DFT results

Within HSE, an O vacancy with added F near the interface of SiO2 on the polar faces of GaN (0.7 Å deep in a-SiO₂ on Ga-face GaN (0001), interface 1) (remark: one site in one model; shallow levels aren't counted) is found to have a lowest-energy charge state with the Fermi level at the GaN valence band edge of 1 e and a thermodynamically stable charge state at E_F = E_CBM in GaN of 0.00 e.